{"compound": "gaseous InMe(iPr)⁺", "system": "singlet, cation of: isopropyl(methyl)indium", "method": "ωB97X-D3(BJ)", "zero-point energy [eV]": 3.532}
{"compound": "gaseous Pt(MeCp)Me⁺", "system": "doublet, cation of: methyl(methylcyclopentadienyl)platinum", "method": "ωB97X-D3(BJ)", "zero-point energy [eV]": 4.022}
{"compound": "gaseous RuF2⁻", "system": "quartet, anion of: ruthenium difluoride", "method": "ωB97X-D3(BJ)", "zero-point energy [eV]": 0.082}
{"compound": "gaseous Ge(SH)4", "system": "name: tetrakis(sulfanyl)germane", "method": "ωB97X-D3(BJ)", "zero-point energy [eV]": 1.065}
{"compound": "gaseous GaMe2I⁻", "system": "doublet, anion of: iododimethylgallium", "method": "ωB97X-D3(BJ)", "zero-point energy [eV]": 1.936}
{"compound": "gaseous ReBr5⁺", "system": "doublet, cation of: rhenium pentabromide", "method": "ωB97X-D3(BJ)", "zero-point energy [eV]": 0.135, "lowest vibrational frequency in the harmonic approximation [cm-1]": 21, "highest harmonic vibrational frequency [cm-1]": 349}
{"compound": "gaseous MoOS2⁻", "system": "doublet, anion of: oxodisulfidomolybdenum", "method": "ωB97X-D3(BJ)", "zero-point energy [eV]": 0.158}
{"compound": "gaseous CBr3I⁺", "system": "doublet, rearranged, cation of: tribromoiodomethane", "method": "ωB97X-D3(BJ)", "remark": "the ion is at best metastable", "zero-point energy [eV]": 0.194, "lowest vibrational frequency in the harmonic approximation [cm-1]": 106, "highest harmonic vibrational frequency [cm-1]": 794}
{"compound": "gaseous Ru(allyl)Cl(CO)2", "system": "name: (allyl)dicarbonylchlororuthenium", "method": "ωB97X-D3(BJ)", "zero-point energy [eV]": 2.479}
{"compound": "gaseous AlH2⁺", "system": "singlet, cation of: aluminium dihydride", "method": "ωB97X-D3(BJ)", "zero-point energy [eV]": 0.331}
{"compound": "gaseous TaCl5(CO)⁻", "system": "doublet, anion of: carbonylpentachlorotantalum", "method": "ωB97X-D3(BJ)", "zero-point energy [eV]": 0.370, "lowest vibrational frequency in the harmonic approximation [cm-1]": 56, "highest harmonic vibrational frequency [cm-1]": 2140}
{"compound": "gaseous AlF3(PMe3)⁺", "system": "doublet, in loosely held pieces, cation of: trifluoro(trimethylphosphine)aluminium", "method": "ωB97X-D3(BJ)", "zero-point energy [eV]": 3.313}
{"compound": "gaseous TiBr3", "system": "name: titanium tribromide", "method": "ωB97X-D3(BJ)", "zero-point energy [eV]": 0.078}
{"compound": "gaseous SiI(NMe2)3", "system": "name: tris(dimethylamino)iodosilane", "method": "ωB97X-D3(BJ)", "zero-point energy [eV]": 6.860}
{"compound": "gaseous RuO3F⁺", "system": "singlet, cation of: fluorotrioxoruthenium", "method": "ωB97X-D3(BJ)", "zero-point energy [eV]": 0.356, "lowest vibrational frequency in the harmonic approximation [cm-1]": 262, "highest harmonic vibrational frequency [cm-1]": 1118}
{"compound": "gaseous TiMe2", "system": "name: dimethyltitanium", "method": "ωB97X-D3(BJ)", "zero-point energy [eV]": 1.826}
{"compound": "gaseous IrI(CO)3⁺", "system": "doublet, cation of: tricarbonyliodoiridium", "method": "ωB97X-D3(BJ)", "zero-point energy [eV]": 0.716, "lowest vibrational frequency in the harmonic approximation [cm-1]": 54, "highest harmonic vibrational frequency [cm-1]": 2322}
{"compound": "gaseous TaMe2⁻", "system": "triplet, anion of: dimethyltantalum", "method": "ωB97X-D3(BJ)", "remark": "a ground state's spin is unsure", "zero-point energy [eV]": 1.775}
{"compound": "gaseous GaCl2(dmp)⁺", "system": "doublet, cation of: dichloro(3-dimethylaminopropyl)gallium", "method": "ωB97X-D3(BJ)", "zero-point energy [eV]": 4.678}
{"compound": "gaseous LaBr", "system": "name: lanthanum monobromide", "method": "ωB97X-D3(BJ)", "remark": "a ground state's spin is unsure", "zero-point energy [eV]": 0.016, "harmonic vibrational frequency [cm-1]": 255}
{"compound": "gaseous MgBr⁺", "system": "singlet, cation of: magnesium monobromide", "method": "ωB97X-D3(BJ)", "zero-point energy [eV]": 0.029, "harmonic vibrational frequency [cm-1]": 468}
{"compound": "gaseous Ru(CO)⁻", "system": "doublet, anion of: carbonylruthenium", "method": "ωB97X-D3(BJ)", "zero-point energy [eV]": 0.202}
{"compound": "gaseous SiBr2I⁺", "system": "singlet, cation of: dibromoiodosilyl radical", "method": "ωB97X-D3(BJ)", "zero-point energy [eV]": 0.114}
{"compound": "gaseous SnBrI3", "system": "name: bromotriiodotin", "method": "ωB97X-D3(BJ)", "zero-point energy [eV]": 0.079, "lowest vibrational frequency in the harmonic approximation [cm-1]": 46, "highest harmonic vibrational frequency [cm-1]": 286}